Calculated properties

When BiGeV (space group I4mm) is calculated with HSEsol, the lowest zone-center optical phonon frequency (negative if imaginary) is 82.60 cm⁻¹.

We ran r2SCAN meta-GGA on pyrochlore scandium disilicate (P = 8 GPa) and found that its lowest zone-center optical phonon frequency (negative if imaginary) is 65.24 cm⁻¹.

When AgBS2 (space group C2/c) is calculated with rVV10, the lowest zone-center optical phonon frequency (negative if imaginary) is 46.92 cm⁻¹.

We ran DFT (PBEsol) on S2Sc3 (space group R-3m) (shear strain of +4.5% between the [11-20] and [0001] directions) and found that its lowest zone-center optical phonon frequency (negative if imaginary) is 119.7 cm⁻¹.

We ran DFT (PBEsol) on ordered Ga0.25Al0.75N (space group C2/m) and found that its lowest zone-center optical phonon frequency (negative if imaginary) is 192.7 cm⁻¹, its average lattice thermal conductivity at room temperature is 24.25 W/m-K and its directionally averaged lattice thermal conductivity at room temperature without isotope scattering is 24.40 W/m-K.

We ran DFT (PBEsol) on AlGa4InNi6 (space group I4/mmm) and found that its lowest zone-center optical phonon frequency (negative if imaginary) is 60.23 cm⁻¹.

When NiAs-type barium oxide ((10-10)-plane biaxial strain: -2%) is calculated with AM05, the lowest zone-center optical phonon frequency (negative if imaginary) is 88.29 cm⁻¹.

We ran HSE06 hybrid DFT on Ag3Al (space group Cmmm) and found that its lowest zone-center optical phonon frequency (negative if imaginary) is 37.98 cm⁻¹.